(2×1)-reconstructed Si(100) carrying one H on every dimer atom and 5.1 adsorbed HF/nm², 1.18 nm² surface cell; r2SCAN+rVV10 (remark: a rebuilt layer, which a real surface needn't reach; from a provisional projection); initial mean ICOHP of intact Si–Si backbonds, surface Si later bonded to 1 added H: -5.39 eV; post-modification mean ICOHP of surviving Si-Si back bonds at surface Si bonded to 1 added H: -5.47 eV